Calculated properties

With hybrid DFT (HSE06), we obtain for monoclinic LiOH·H₂O (Cm) a computed minimum vertical gap between the valence and conduction bands of 6.55 eV.
Calculations on cubic Cs₂NaTlF₆ (cesium sodium thallium fluoride) (Fm-3m) with HSEsol yield a computed minimum vertical gap between the valence and conduction bands of 5.79 eV, a computed Eg (with SOC) of 5.76 eV, a D_calc of 5.66 g/cm^3 and an energy relative to competing phases of -33 meV atom⁻¹.
With DFT (PBE), we obtain for orthorhombic K₂Ni₃Se₄ (potassium nickel selenide) (Fddd) a computed minimum vertical gap between the valence and conduction bands of 0.47 eV.
Calculations on orthorhombic B1 Na2 O3 Rb1 (Pmmn) with hybrid DFT (HSE06) yield a computed minimum vertical gap between the valence and conduction bands of 4.53 eV.
With r2SCAN+U+rVV10, we obtain for monoclinic CrTiF₅ (chromium titanium fluoride) (C2/c) a computed minimum vertical gap between the valence and conduction bands of 2.00 eV.
With r2SCAN+D4, we obtain for rhombohedral Cl2 H3 N1 (R3m) a computed minimum vertical gap between the valence and conduction bands of 3.67 eV.
With r2SCAN+rVV10, we obtain for rhombohedral As2 Cl2 O15 Rb6 (R-3m) a computed minimum vertical gap between the valence and conduction bands of 3.95 eV.
Calculations on KCdP (P-6m2) with DFT (r2SCAN) yield a computed minimum vertical gap between the valence and conduction bands of 0.66 eV.
With r2SCAN+U, we obtain for monoclinic Li₂Fe₂MoO₅ (lithium iron molybdenum oxide) (P2₁) a computed minimum vertical gap between the valence and conduction bands of 1.50 eV.
Calculations on ZnGeTeO6 (P42nm) with DFT (r2SCAN) yield a computed minimum vertical gap between the valence and conduction bands of 1.49 eV.
Calculations on CsRb3F4 (Pm-3m) with hybrid DFT (HSE06) yield a computed minimum vertical gap between the valence and conduction bands of 7.19 eV.
Calculations on monoclinic Ba₃MgMn₂O₆ (barium magnesium manganese oxide) (C2) with hybrid DFT (HSE06) yield a computed minimum vertical gap between the valence and conduction bands of 2.84 eV.
Calculations on Cs2TiI6 (Fm-3m) with hybrid DFT (HSE06) yield a computed minimum vertical gap between the valence and conduction bands of 1.82 eV.
Calculations on Cs3LaF6 (Fm-3m) with hybrid DFT (HSE06) yield a computed minimum vertical gap between the valence and conduction bands of 7.14 eV.
Calculations on tetragonal LiZnPS₄ (lithium zinc thiophosphate) (I-4) with hybrid DFT (HSE06) yield a computed minimum vertical gap between the valence and conduction bands of 3.98 eV.
Calculations on BaCaBe4N4 (P4/mcc) with hybrid DFT (HSE06) yield a computed minimum vertical gap between the valence and conduction bands of 3.00 eV.